## YAl3N4 (space group Cm, monoclinic), vanadium on the Al site, an ordered alloy, on the 2a site with 4 N neighbours at a mean 1.95 Å
DFT (r2SCAN) results
closest vanadium–nitrogen distance, charge state -1: 1.98 Å
Δr(V) from the lattice site, q = -1: 0.11 Å

## ScAl7N8 (space group Cm, monoclinic), vanadium on the Al site, an ordered alloy, on the 2a site with 4 N neighbours at a mean 1.91 Å
DFT (r2SCAN) results
closest vanadium–nitrogen distance, charge state +1: 1.87 Å
Δr(V) from the lattice site, q = +1: 0.06 Å
closest vanadium–nitrogen distance, charge state 0: 1.95 Å
Δr(V) from the lattice site, q = 0: 0.09 Å
closest vanadium–nitrogen distance, charge state -1: 2.01 Å
Δr(V) from the lattice site, q = -1: 0.12 Å